Computed values

RPBE run on isolated B adatom on Rh(111) (remark: not checked against measurements) finished: adsorption energy from the free atom (negative if bound) = -6.041 eV